r2SCAN meta-GGA gives the orthorhombic CaLaIr₂Ga(101) surface in Imm2 (Ga-terminated, with Ca beneath) a work function Φ of 3.3 eV.